DFT results

r²SCAN gives tetragonal Ta$_{3}$Ir$_{4}$Al (space group P4/mmm) a D$_{calc}$ of 18.09 g/cc, a signed distance to the hull of all other phases (positive above) of 8 meV per atom, a cohesive energy (E$_{coh}$) of 7.76 eV/atom and a total density of states (TDOS) at E$_{F}$ of 0.25 per eV per atom.
r²SCAN gives orthorhombic BaPbSi$_{2}$O$_{6}$ (space group Cmcm) a D$_{calc}$ of 5.26 g/cc, a signed distance to the hull of all other phases (positive above) of -16 meV per atom and a cohesive energy (E$_{coh}$) of 5.92 eV/atom.
r2SCAN+rVV10 predicts that orthorhombic LiSn$_{2}$Te$_{3}$ (space group Immm) has a D$_{calc}$ of 6.03 g/cc, a signed distance to the hull of all other phases (positive above) of 9 meV per atom, a cohesive energy (E$_{coh}$) of 3.16 eV/atom and a total density of states (TDOS) at E$_{F}$ of 0.40 per eV per atom.
r²SCAN gives orthorhombic ScIrSi (space group Pnma) a D$_{calc}$ of 9.23 g/cc, a signed distance to the hull of all other phases (positive above) of -116 meV per atom, a cohesive energy (E$_{coh}$) of 6.51 eV/atom and a total density of states (TDOS) at E$_{F}$ of 0.26 per eV per atom.